First-principles data

## Sn in place of one Nb atom in the top plane of the Nb(110) surface
BEEF-vdW on rescaled rev-vdW-DF2 geometries results
remark: the same calculation in rev-vdW-DF2 missed its lab check on pure metals
formation energy of substitutional Sn on the Nb site (relative to bulk solid α-Sn and Nb): -1.57 eV
E_seg (vs. equivalent site 4.6 Å deep, negative when this site is preferred): -0.98 eV

## Al(111) slab with a single Br-for-Al substitution at 2.4 Å depth, off-site relaxation of Br
RPBE on rescaled rev-vdW-DF2 geometries results
remark: the same calculation in rev-vdW-DF2 missed its lab check on pure metals; a whole plane shifted sideways, so it may depend on the slab's size
Br-for-Al substitutional energy with μ(Br) = E(HBr, gas) − ½E(H₂, gas) and μ(Al) = E(solid Al) per atom: 2.09 eV
E_seg (vs. equivalent site 4.7 Å deep, negative when this site is preferred): -0.38 eV

## NiSi₂(111) slab with one Mg atom substituted at the Ni site 0.7 Å below its Si-terminated surface, off-site relaxation of Mg
rev-vdW-DF2 results
remark: this method missed its lab check on pure metals
incorporation energy of Mg in place of Ni with respect to crystalline Mg and ferromagnetic crystalline Ni: 1.57 eV

## Cu_Al defect 2.1 Å beneath the Al/Ru-terminated (110) surface of RuAl
r2SCAN+rVV10 on rescaled rev-vdW-DF2 geometries results
remark: the same calculation in rev-vdW-DF2 missed its lab check on pure metals; the slab may have a lower magnetic state
Cu-for-Al substitution energy vs. solid copper and aluminum: 2.39 eV
E_seg (vs. equivalent site 4.2 Å deep, negative when this site is preferred): 0.04 eV

## one N atom filling a single Ti vacancy 1.1 Å beneath the Si/Ti-terminated (0001) facet of Ti₅Si₃, off-site relaxation of N
r2SCAN+rVV10 on rescaled rev-vdW-DF2 geometries results
remark: the same calculation in rev-vdW-DF2 missed its lab check on pure metals; the slab may have a lower magnetic state; not fully relaxed; a whole plane shifted sideways, so it may depend on the slab's size
ΔE_sub (N from NH₃(g) − 3/2 H₂(g), Ti to Ti(s)): 2.60 eV
E_seg (vs. equivalent site 3.8 Å deep, negative when this site is preferred): -1.04 eV

## Sn_Co defect 3.8 Å beneath the Co/Si-terminated (110) surface of CoSi₂
BEEF-vdW on rescaled rev-vdW-DF2 geometries results
remark: the same calculation in rev-vdW-DF2 missed its lab check on pure metals
substitution energy (Sn taken from solid α-Sn, Co returned to ferromagnetic solid Co): 3.85 eV

## one B atom filling a single Sc vacancy 4.9 Å beneath the Al/Sc-terminated (111) facet of Al₃Sc, off-site relaxation of B
rev-vdW-DF2 results
remark: this method missed its lab check on pure metals
ΔE_sub (B from BH₃(g) − 3/2 H₂(g), Sc to Sc(s)): 2.72 eV

## Pt in place of one Si atom 4.4 Å below the Si-terminated C54-TiSi2(111) surface, axes a < b < c
RPBE on rescaled rev-vdW-DF2 geometries results
remark: the same calculation in rev-vdW-DF2 missed its lab check on pure metals; the clean surface is partly reconstructed
Pt-for-Si substitution energy vs. solid platinum and silicon: 0.22 eV

## W(110) slab with a single Mo-for-W substitution at 4.4 Å depth
BEEF-vdW on rescaled rev-vdW-DF2 geometries results
remark: the same calculation in rev-vdW-DF2 missed its lab check on pure metals
Mo-for-W substitution energy vs. solid molybdenum and tungsten: -0.03 eV

## Mo₃Si(110) slab with one Pt atom substituted at the Mo site 4.1 Å below its Si-terminated surface
r2SCAN+rVV10 on rescaled rev-vdW-DF2 geometries results
remark: the same calculation in rev-vdW-DF2 missed its lab check on pure metals
Pt-for-Mo substitution energy vs. solid platinum and molybdenum: 1.16 eV

## one Pt atom filling a single Co vacancy 4.1 Å beneath the Al/Co-terminated (110) facet of CoAl
RPBE on rescaled rev-vdW-DF2 geometries results
remark: the same calculation in rev-vdW-DF2 missed its lab check on pure metals
incorporation energy of Pt in place of Co with respect to crystalline Pt and ferromagnetic crystalline Co: -0.62 eV

## I in place of one N atom 4.3 Å below the TiN(100) surface
rev-vdW-DF2 results
remark: this method missed its lab check on pure metals; run without spin, though it may be magnetic
substitution energy (I taken from gaseous HI minus ½ H2, N returned to gaseous NH3 minus 3/2 H2): 10.40 eV